1. LiIn3 in I4/mmm: r2SCAN, for the best-conducting or the mean polarisation lowest plasmon energy for the most conductive or the average polarisation 11.34 eV
2. Ca1 Ni1 Zn2 in Cmcm, no. 63: r2SCAN, for the best-conducting or the mean polarisation (remark: above a zero of ε1 at 3.51 eV that is too damped to count) lowest plasmon energy for the most conductive or the average polarisation 11.67 eV
3. C2 Sc1 W1 in R3̄m, no. 166: r2SCAN, for the best-conducting or the mean polarisation (remark: above a zero of ε1 at 1.00 eV that is too damped to count) lowest plasmon energy for the most conductive or the average polarisation 22.60 eV
4. Li1 Mg2 Zn3 in P6₃/mmc, no. 194: r2SCAN, for the best-conducting or the mean polarisation lowest plasmon energy for the most conductive or the average polarisation 12.13 eV